Simulation summary

According to DFT (r2SCAN), KScTe4 in P4/nbm has an elastic stiffness c44 of 12.31 GPa, a ν_H of 0.253, a polycrystalline longitudinal sound velocity of 3.312 km/s, a S-wave velocity of the polycrystalline material of 1.905 km/s and a Debye temperature from elastic constants of 197.4 K.
According to DFT-PBEsol, ScZrRuFe in F-43m has an elastic stiffness c44 of 58.87 GPa, a ν_H of 0.307, a polycrystalline longitudinal sound velocity of 5.837 km/s, a S-wave velocity of the polycrystalline material of 3.081 km/s and a Debye temperature from elastic constants of 410.1 K.